Si diffusion along the Σ19 (116)[1-10] symmetric tilt grain boundary in bcc W by DFT (r2SCAN) (remark: this method missed its lab check; may depend on the cell's width) → activation energy in the easiest direction minus the bulk value -3.62 eV, Qgb,min − Q_bulk + E_seg -5.88 eV